Calculated properties

- orthorhombic Ni3Sb: DFT-r2SCAN density 9.87 g/cm³, ΔE vs. competing phases 27 meV per atom, cohesive energy per atom 4.23 eV atom⁻¹, electronic DOS g(E_F) 0.70 per eV per atom
- Ga2BiSb (I-42d): rev-vdW-DF2 density 6.27 g/cm³, electronic DOS g(E_F) 0.05 per eV per atom
- CaSiN2 (Cmce): DFT-r2SCAN density 3.18 g/cm³, ΔE vs. competing phases 67 meV per atom, cohesive energy per atom 5.46 eV atom⁻¹
- Pd2Te3 (R-3m): optB86b-vdW density 8.32 g/cm³, ΔE vs. competing phases 16 meV per atom, electronic DOS g(E_F) 0.39 per eV per atom
- Ga2Si2O7 (P2_1/c): DFT-r2SCAN density 4.24 g/cm³, ΔE vs. competing phases 32 meV per atom, cohesive energy per atom 5.74 eV atom⁻¹
- AgCd3 (P-6m2): DFT-r2SCAN density 9.21 g/cm³, ΔE vs. competing phases 20 meV per atom, cohesive energy per atom 1.55 eV atom⁻¹, electronic DOS g(E_F) 0.27 per eV per atom
- Ti6Si2B (P-62m): DFT-r2SCAN density 4.48 g/cm³, ΔE vs. competing phases -20 meV per atom, cohesive energy per atom 5.54 eV atom⁻¹, electronic DOS g(E_F) 0.52 per eV per atom
- AgCdAlTe3 (Cm): r2SCAN+rVV10 density 5.50 g/cm³, ΔE vs. competing phases 20 meV per atom, cohesive energy per atom 3.04 eV atom⁻¹
- chalcopyrite CuInTe2: r2SCAN+rVV10 density 6.04 g/cm³, ΔE vs. competing phases -27 meV per atom, cohesive energy per atom 3.28 eV atom⁻¹; vs measured: density 6.1 g/cm³ (chalcopyrite), cohesive energy 2.78 eV per atom (heat of atomization)
- C6ON4 (P2_1/c): r2SCAN+D4 density 1.50 g/cm³, ΔE vs. competing phases 764 meV per atom
- IrGa2 (Cmcm): DFT-r2SCAN density 12.00 g/cm³, ΔE vs. competing phases -2 meV per atom, cohesive energy per atom 4.77 eV atom⁻¹, electronic DOS g(E_F) 0.17 per eV per atom
- NiGaCrO4 (P4_122): r2SCAN+U density 5.74 g/cm³, ΔE vs. competing phases -29 meV per atom
- NaWO3 (Pm-3m): DFT-r2SCAN density 7.27 g/cm³, ΔE vs. competing phases 4 meV per atom, cohesive energy per atom 5.80 eV atom⁻¹, electronic DOS g(E_F) 0.19 per eV per atom
- Sc3AsN (Cmcm): DFT-r2SCAN density 4.52 g/cm³, ΔE vs. competing phases 42 meV per atom, cohesive energy per atom 5.45 eV atom⁻¹, electronic DOS g(E_F) 0.62 per eV per atom
- Al3Se (R-3m): r2SCAN+rVV10 density 3.49 g/cm³, ΔE vs. competing phases 345 meV per atom, cohesive energy per atom 3.55 eV atom⁻¹, electronic DOS g(E_F) 0.28 per eV per atom
- Dy4NiHg (F-43m): DFT-r2SCAN density 10.17 g/cm³, ΔE vs. competing phases 3 meV per atom, electronic DOS g(E_F) 0.72 per eV per atom